TiSrBaSe₄ (space group P2₁/m, no. 11) was studied in r²SCAN+rVV10 shifted to the HSE06 gap, where its theoretical absorption onset energy minus bandgap equals 0.14 eV, its E_onset (direct absorption, α = 10/μm) equals 3.00 eV, its optical absorption coefficient for vertical transitions at a wavelength of 589 nm equals 0.00 per μm and its limiting efficiency of a 0.5-micrometre-thick solar cell based on the direct absorption spectrum equals 8.2 %.
BrF (space group P2₁2₁2₁, no. 19) was studied in hybrid DFT (HSE06), where its theoretical min. direct gap equals 3.43 eV and its theoretical Eg^SOC equals 3.38 eV.